triclinic In2(C2O4)(SeO3)2·4H2O (space group P-1) was studied in r2SCAN+rVV10, where its electron mass within layers equals 9.9 m_e, its electron density of states mass equals 6.9 m_e, its effective density of conduction states at 300 K equals 4.5e+20 per cm³, its distance to the next conduction band equals 0.81 eV, its hole mass equals 2.5 m_e and its hole mass within layers equals 4.1 m_e.

monoclinic RbNbOBr4 (space group C2) was studied in r2SCAN+rVV10, where its electron mass within layers equals 1.8 m_e, its electron density of states mass equals 5.9 m_e, its effective density of conduction states at 300 K equals 3.6e+20 per cm³, its distance to the next conduction band equals 0.67 eV, its hole mass equals 4.3 m_e and its hole mass within layers equals 4.9 m_e.